Within r2SCAN, a substrate-free layer, 3.11 nm thick, parallel to the (110) plane of tetragonal CuAl$_{2}$ (copper dialuminide) (#140) (29-layer slab, Al-terminated on both sides, outermost Al–Al interlayer spacing 1.35 Å before relaxation, ordered F adlayer on the top surface at 4.9 atoms/nm², transport along [001] at 300 K, projected onto atomic spheres) is found to have a share of the ballistic conductance (on the adsorbed F) of 0.4 %, a share of the ballistic conductance (layer 1 from the top, Al) of 2.0 %, a share of the ballistic conductance (layer 2 from the top, Al) of 1.2 %, a share of the ballistic conductance (layer 3 from the top, Cu) of 6.2 %, a share of the ballistic conductance (layer 4 from the top, Al) of 1.2 % and a share of the ballistic conductance (layer 5 from the top, Al) of 2.8 %.
Within PBEsol on r2SCAN geometries, Ga diffusion by exchange with a vacancy in hexagonal VN (vanadium nitride) (#187) (N-substitutional, in a pair with V_N, rich limits at Δμ$_{i}$ = 0 or zero vacancy formation energy, whichever is reached first, without other compounds) (remark: the same calculation in r2SCAN missed its lab check; a structure wasn't relaxed in its final electronic state; an upper bound; diffusion in real samples may be far faster) is found to have an activation energy of diffusion with equilibrium vacancies (V-rich) of 3.87 eV and an activation energy of diffusion with equilibrium vacancies (N-rich) of 6.63 eV.
WF6 adsorbed on fluorinated MgO(111), with 13.1 bridging F per nm² (coverage 1.09 per nm², intact) was studied in r2SCAN+rVV10, where its net Bader charge on the adsorbate equals -0.01 e and its vacuum level shift on adsorption equals -0.02 eV.
the cleavage of the Mo–O bond by aqueous H$_{2}$PO$_{4}$⁻ in the MoO$_{2}$(OH)-OMoO$_{2}$OH cluster model of MoO$_{3}$ (1 M etchant, 3 more waters treated explicitly, bond from the metal to the incoming group forms first) was studied in ωB97M-V/SMD//B3LYP-D4 (remark: this method missed its lab check; the change with temperature is unreliable; the metal has fewer neighbors than in many solids, so may react far more easily than its film; the metal may hold too few waters; ωB97M-V's barriers on metals are below measured ones; forms with a further bridge, which can be much lower, were left out), where its log10 of the Eyring rate per bond in s⁻¹ (80 °C, 1 mol/L of etchant) equals 8.1.
Within B3LYP-D4/C-PCM, Si nitride Si-N bond cleavage by H$_{2}$PO$_{4}$⁻ (Si(NH$_{2}$)(OH)$_{2}$-N(SiH$_{3}$)$_{2}$ cluster, aqueous phase) (with 3 extra explicit water molecules and 1 M etchant, via an associative route) (remark: this method missed its lab check; probably overstates the barrier, as another protonated group would leave first; ωB97M-V's Si-N barriers are far below those from measured etch rates) is found to have a Gibbs energy rise at 25 °C (between the two points that set ωB97M-V's barrier) of 27.4 kJ/mol.
An N atom (in C8H24N4Ta; bonded to 2 C and Ta; one of 2 alike) of reacted Ta(NMe2)5 (split into C8H24N4Ta (on Al and N) and C2H6N (on Al)) on pristine AlN(10-10) (adsorbed at an areal density of 0.59/nm²) was studied in PBEsol ΔSCF on r2SCAN+rVV10 geometries (remark: its lab check passed, but had no case like this; other products may be lower), where its core-level N 1s binding energy (from the vacuum level of the adsorbate-free surface, calibrated to one measured line) equals 404.52 eV and its core-level N 1s binding-energy shift (relative to the substrate's own line) equals 3.17 eV.
$\mathrm{F_{O}}$-$\mathrm{Zr_{Hf}}$ in orthorhombic HfO$_{2}$ (hafnium oxide) (#29) (charge 0, spin 1/2, on the O site with 3 Hf at a mean 2.10 Å, about C1 symmetry, nucleus: Hf with 7 O at 2.06 to 2.25 Å, 3.22 Å from the atom with the most spin) was studied in r2SCAN on HSE06 geometries (remark: the electron may be partly the host's own), where its net spin on the atom (in its Voronoi cell) equals 0.106 electrons.
Within r2SCAN, cleavage fracture on (011) planes in orthorhombic TiSi$_{2}$ (titanium disilicide) (#63) (C49-type structure, axes a < c < b, cut along a corrugated surface whose sides mesh by 0.40 Å, Si terminating both sides) (remark: not checked against measurements) is found to have a relaxed work of separation (both faces together, in the 1×1 cell) of 3.38 J/m².
An In atom (bonded to 5 O; 2.64 Å from the defect) at interstitial H (charge +1; as a hydroxyl; nearest metals Zn at 2.4 Å, Zn at 2.4 Å, Zn at 2.5 Å, Zn at 2.6 Å and In at 2.6 Å) in amorphous indium-zinc oxide (1:2 In:Zn) was studied in r2SCAN (remark: such values missed their lab check, which had only other elements; a learned potential made the glass), where its quadrupole coupling C_Q of ¹¹⁵In equals 379 MHz and its field-gradient asymmetry η equals 0.08.
Within PBEsol on HSE06 geometries, the $\mathrm{Rh_{Ga}}$ defect in monoclinic InGaZnO$_{4}$ (IGZO) (#10) (Ga and Zn ordered in rows, charge -1, spin 1/2, about Cs symmetry, nucleus: Ga with 5 O at 1.92 to 1.98 Å, 3.1 Å from the atom with the most spin) (remark: the isotropic part lacks core polarization) is found to have an isotropic ⁶⁹Ga hyperfine coupling a of -20.6 MHz and an axial ⁶⁹Ga hyperfine coupling b (A∥ = a + 2b) of 0.42 MHz.
a single Zn adatom on Rh(110) was studied in transition-state theory on r2SCAN+rVV10 with PBEsol's prefactor (remark: this method missed its lab check on barriers; the slab's magnetism may be an artefact), where its rate per path of hopping in the second easiest direction (25 °C) equals 4.3e-07 s⁻¹, its rate per path of hopping in the second easiest direction (100 °C) equals 0.0028 s⁻¹, its rate per path of hopping in the second easiest direction (250 °C) equals 61 s⁻¹ and its rate per path of hopping in the second easiest direction (400 °C) equals 16000 s⁻¹.
The metal atom (of those within 4 Å) whose 1s level changes most at interstitial H (charge +1) in a-InGaZnO (In:Ga:Zn = 2:1:3) was studied in HSE06 on r2SCAN geometries (remark: such values missed their lab check; a learned potential made the glass; most sites include a lasting rearrangement of the glass), where its size of the quadrupole coupling C_Q of ⁶⁷Zn (mean over 13 sites where that is Zn) equals 23.1 MHz, its size of the quadrupole coupling C_Q of ⁶⁷Zn (lowest of 13 sites where that is Zn) equals 11.5 MHz, its size of the quadrupole coupling C_Q of ⁶⁷Zn (highest of 13 sites where that is Zn) equals 35.0 MHz, its scatter (1σ) of the size of the quadrupole coupling C_Q of ⁶⁷Zn (over 13 sites where that is Zn) equals 7.4 MHz, its size of the quadrupole coupling C_Q of ⁶⁷Zn (mean over the 9 sites where it's bonded to 4 O) equals 23.4 MHz and its size of the quadrupole coupling C_Q of ⁶⁷Zn (mean over the 4 sites where it's bonded to 5 O) equals 22.4 MHz.
Within r2SCAN + T-matrix and Boltzmann transport, the $\mathrm{As_{N}}$ defect in β-silicon nitride (#176) (6h N site, -2 charge state, off-site relaxed As, carrier–phonon scattering neglected, isotropic average) (remark: this method missed its lab check on dopants that give free carriers; the defect's scattering is probably a little low; may not be converged in the phonon mesh; rough, as it's largely extrapolated to long waves; this method makes the pure crystal's conductivity far too high) is found to have a lattice thermal conductivity at 300 K (1e21 defects/cm³) of 23.6 W/(m K).
The reaction CoCp(CO)2 → Co(C5H5)(CO)* + CO (neutral ligand's displacement) on hydroxylated (101) surface of α-cristobalite SiO$_{2}$, 4.9 OH nm⁻², all single silanols (in-plane supercell area 1.63 nm²) was studied in RPBE//r2SCAN+rVV10 (remark: not checked against measurements), where its activation barrier (from the adsorbed state) equals 2.12 eV, its transition-state energy (relative to the separated reactants) equals 2.16 eV, its reverse barrier (from the adsorbed products) equals -0.01 eV and its overall barrier (largest rise from any state to a later one, desorption included) equals 2.21 eV.
Within r2SCAN on r2SCAN+rVV10 geometries, the reaction Si-O + CH3OH → Si-OCH3 + H-O of one molecule with one Si-O bond in amorphous La2Si2O7 (at one 1.66 Å bond picked as typical, with the attacked Si bonded to 4 O, and the leaving O to 2 Si at an angle of 118° to the bond) (remark: not checked against measurements; a learned potential made the glass; other bonds change too; the search is unsure in glasses with a metal) is found to have an energy of the molecule beside the bond before it reacts (relative to the free gas and the empty glass) of 1.75 eV.
Within HSE06 (partly with r2SCAN force constants) + T-matrix and Boltzmann transport, the $\mathrm{La_{C}}$ defect in 4H-silicon carbide (#186) (4H, C(h) site, q = +3, La off-center, no phonon–carrier scattering, defect density 1e20 cm⁻³, orientational average) (remark: the same calculation in r2SCAN missed its lab check on dopants that give free carriers; from a small supercell, whose images affect the defect strongly) is found to have a lattice thermal conductivity at 300 K (with only the defect's mass change) of 154 W/(m K).
Within harmonic transition-state theory on rev-vdW-DF2, the reaction AlH2(N(CH3)2)* → AlH2* + N(CH3)2* on Al-terminated D023-ZrAl3(110) (remark: this method missed its lab check on barriers) is found to have a log10 of the forward rate constant in s⁻¹ (200 °C) of 5.3, a log10 of the forward rate constant in s⁻¹ (300 °C) of 6.7, a log10 of the forward rate constant in s⁻¹ (400 °C) of 7.7, a log10 of the backward rate constant in s⁻¹ (300 °C, per site at unit coverages) of 6.6 and a log10 of the reaction probability per collision from the gas (300 °C) of 0.0.
a polar Pca2_1 Hf$_{0.5}$Zr$_{0.5}$O$_{2}$(001) slab between the (110) faces of two tungsten electrodes shorted together (8 cation planes thick, ordered alloy, bcc W strained to fit the film, abrupt single-domain model, polarization counted from cubic fluorite, with Zr in place of all the outermost cations at its top interface, polarized toward the top interface) was studied in PBEsol on r2SCAN+rVV10 geometries (remark: the same calculation in HSE06 missed its lab check), where its electron barrier (interface that the polarization points away from) equals 1.31 eV, its electron barrier (interface that the polarization points toward) equals 1.82 eV, its hole barrier (interface that the polarization points away from) equals 2.74 eV and its hole barrier (interface that the polarization points toward) equals 2.23 eV.
Within LAK on r2SCAN geometries, an In atom (bonded to 5 O; 2.83 Å from the defect) at an O vacancy holding one H (charge +1; as H on metal; the missing O was bonded to 3 In; nearest metals In at 2.2 Å, In at 2.5 Å, In at 2.6 Å, In at 2.8 Å and Ga at 3.0 Å) in amorphous indium-gallium oxide (3:1 In:Ga) (remark: such values missed their lab check, which had only other elements; a learned potential made the glass) is found to have a quadrupole coupling C_Q of ¹¹⁵In of 199 MHz.
the aqueous oxidation of the Ge-Si bond of Ge(OH)-Si at a corner of a ten-atom cage cut from silicon and capped with H, as on a (111) face, with Si elsewhere (a cluster model of SiGe) by H2O2 (3 additional explicit water molecules, 1 M etchant, stepwise oxidation) was studied in ωB97M-V/C-PCM//B3LYP-D4 (remark: this method missed its lab check), where its Gibbs energy of the product complex relative to the separated reactants (25 °C) equals -408.4 kJ/mol.
The reaction O-GaMe2* + H2O → O-GaMe(OH)* + CH4 (co-reactant's ligand exchange; following O-H* + GaMe3 → O-GaMe2* + CH4; the grafted Ga is bonded to one O and one OH of the surface) on hydroxylated Al$_{2}$O$_{3}$(0001) of the α phase, with 15.3 bridging OH groups per nm² (A$_{cell}$ = 1.37 nm²) was studied in r2SCAN+rVV10, where its length of the new Ga-O bond in the product equals 1.83 Å.
Within optB86b-vdW on r2SCAN geometries, Ta diffusion by exchange with a vacancy in orthorhombic Ni$_{2}$Si (dinickel silicide) (#62) (Ni-site species + V_Ni pair, cell setting b < a < c, chemical-potential range cut off by elemental precipitation or spontaneous vacancies, stability against other compounds not imposed) (remark: the same calculation in r2SCAN missed its lab check; diffusion in real samples may be far faster) is found to have an activation energy of diffusion with equilibrium vacancies (Ni-rich) of 2.61 eV and an activation energy of diffusion with equilibrium vacancies (Si-rich) of 1.80 eV.
Within r2SCAN+rVV10, the reaction SiH3Cl(g) → SiH3* + Cl* (dissociative adsorption; SiH3 goes to the Ge atom and Cl to the Sn atom) at the two atoms of one dimer (bare Ge and bare Sn) on otherwise H-covered Ge(001) with a (2×1) reconstruction (in-plane supercell area 2.56 nm²) is found to have a zero-point correction to the activation barrier (from the adsorbed state) of -0.03 eV, a zero-point correction to the transition-state energy (relative to the separated reactants) of 0.00 eV, a zero-point correction to the adsorption energy before reaction of 0.03 eV and a zero-point correction to the reaction energy (from the separated reactants to the product) of 0.00 eV.
Within RPBE//rev-vdW-DF2, CH$_{3}$F* → CH$_{3}$* + F* on Si/Ti-terminated Ti$_{5}$Si$_{3}$(0001) (remark: not checked against measurements; the program warned about an electronic state) is found to have a reaction energy (each species adsorbed separately) of -3.34 eV.
Ta impurity at the fcc-Cu Σ13(320)[001] STGB (1 solute atom per 0.69 nm²) was studied in r2SCAN (remark: only its sign was checked against measurements), where its Rice-Wang change in the work of separation per solute atom (negative if embrittling) (solute left where the cleavage finds it) equals 1.57 eV and its change in the work of separation per area (solute left where the cleavage finds it) equals 0.36 J/m².
A Ga atom (with a share of the trapped electrons; neighbours O at 1.87, 1.92 and 1.92 Å; nearest metal In at 2.72 Å; 1.68 Å from the defect) at an O vacancy (charge 0; the missing O was bonded to 2 In and 1 Ga; nearest metals Ga at 1.7 Å, In at 1.9 Å, In at 2.4 Å, In at 3.0 Å and Ga at 3.1 Å) in amorphous indium-gallium oxide (2:1 In:Ga) was studied in r2SCAN (remark: a learned potential made the glass), where its gain of s electrons in the atom's sphere (relative to the same atom without the defect) equals 0.10.
Within HSE06, interstitial O near the interface of orthorhombic Hf0.5Zr0.5O2(100) on amorphous SiO2 (0.4 Å into the orthorhombic Hf0.5Zr0.5O2 from interface 2, bonded to 1 Hf + 1 Si + 1 Zr at charge +2, bonded to 1 Hf + 1 Si + 1 Zr at charge -2) (remark: one site in one model; its rebonding leaves an atom further out short of a bond; the defect moves or rebonds away from this site; its depth differs with its charge) is found to have a net spin moment (charge state +2) of 0.00 μB, a length of the O atom's shortest bond, to Si (charge state +2) of 1.640 Å and an intrinsic atomic orbital (IAO) charge of the O atom (charge state +2) of -0.85 e.
The band of the bend of CH bonded to two C, Ir and Pt (mixed with the bend of CH bonded to two C and Pt; C-C stretch of CH bonded to two C and Pt; the 2nd highest in wavenumber of 4 such; one mode per cell) at the reacting site after the step Pt(MeCp)Me3 → C9H15Pt* + H* (Pt(MeCp)Me3 dissociates at a C-H bond of the ring's methyl) on Ir(111), with a quarter layer of O in fcc hollows (2×2) (1.0 nm² per periodic cell) was studied in r2SCAN+rVV10 (remark: the product may have lower forms), where its share of the named motion in the band equals 39 %.
Within LAK on r2SCAN geometries, a Zn atom (bonded to 4 O; 3.76 Å from the defect) at an O vacancy (charge +2; the missing O was bonded to 1 Ga and 3 Zn; nearest metals Zn at 2.1 Å, Zn at 2.3 Å, Ga at 2.9 Å, Zn at 2.9 Å and Zn at 3.4 Å) in a-InGaZnO (In:Ga:Zn = 1:1:2) (remark: such values missed their lab check; a learned potential made the glass) is found to have a quadrupole coupling C_Q of ⁶⁷Zn of -19.0 MHz.
An O atom (bonded to 2 Ga and 1 Zn; to 1 Ga and 2 Zn without the defect; 2.52 Å from the defect) at an O vacancy with one H 2.9 Å away (charge -1; as H on metal; the missing O was bonded to 1 Ga and 3 Zn; the metals nearest to the vacant site are Zn at 1.7 Å, Ga at 1.7 Å, Zn at 1.7 Å, Zn at 2.6 Å and Zn at 2.9 Å) in a-InGaZnO (In:Ga:Zn = 1:3:6) was studied in LAK on r2SCAN geometries (remark: such values missed their lab check; a learned potential made the glass; metals trap two of the electrons, and in HSE06 such forms are almost never as stable as charge +1), where its quadrupole coupling C_Q of ¹⁷O equals 5.25 MHz.
Within harmonic transition-state theory on rev-vdW-DF2, the reaction CH2C(CH2)N* → CH2C(CH)N* + H* on Ni/Si-terminated NiSi(010) (axes b < a < c) (remark: this method missed its lab check on barriers; the surface itself rearranges) is found to have a log10 of the forward rate constant in s⁻¹ (200 °C) of 1.7, a log10 of the forward rate constant in s⁻¹ (300 °C) of 3.7, a log10 of the forward rate constant in s⁻¹ (400 °C) of 5.1 and a log10 of the backward rate constant in s⁻¹ (300 °C, per site at unit coverages) of 7.4.
An H atom (neighbours Zn at 1.63 Å (which has 3 O), Zn at 1.68 Å (3 O); nearest O at 2.86 and 2.86 Å) at an O vacancy holding one H (charge +1; as H on metal; the missing O was bonded to 1 Ga and 2 Zn; nearest metals Zn at 1.7 Å, Zn at 1.9 Å, Ga at 2.4 Å, Zn at 2.8 Å and Zn at 2.8 Å) in amorphous Ga-Zn oxide (Ga:Zn = 1:5) was studied in LAK on r2SCAN geometries (remark: such values missed their lab check, which had only other elements; a learned potential made the glass), where its quadrupole coupling C_Q of ²H equals 0.066 MHz and its field-gradient asymmetry η equals 0.42.